DFT results

1. C20H28S4 in P-1, No. 2: HSE06+D3 me* 1.32 mₑ
2. dolomite (CaMgC2O6), ε_[11-20] = +0.8%, uniaxial: r²SCAN (remark: doubtful: two programs disagree under PBEsol) me* 1.66 mₑ
3. pentaerythritol (C5H12O4), under 2 GPa pressure: rVV10 me* 0.82 mₑ
4. In4AlP2As3 in R3m, No. 160: SCAN me* 0.04 mₑ
5. Sn4Se3Te, two-dimensional (2D) nanosheet, strained +0.75% along both in-plane axes: HSE12s (remark: doubtful) me* 0.16 mₑ
6. Cs2NaYbI6 in Fm-3m, No. 225: mBEEF (remark: doubtful) me* 1.20 mₑ
7. Cd6S2SeTe3 in Cm: MS2 me* 0.09 mₑ
8. RbBe4As3 in P4/mmm, on the lattice of CsBe4As3: BEEF-vdW me* 0.42 mₑ